Computed values

Task: estimate the MACE-MPA-0 (machine-learned potential) result for a neutral H interstitial in ScCu3In2O6 in C2/m (36-atom cell, from the pure elements).
Answer: ΔEf 0.38 eV

Q: What does r²SCAN give for the (110) surface of ordered PbS0.5Se0.5 in P4/mmm, No. 123 (thickness t = 9.0 Å)?
A: The electron affinity (EA) is 3.50 eV.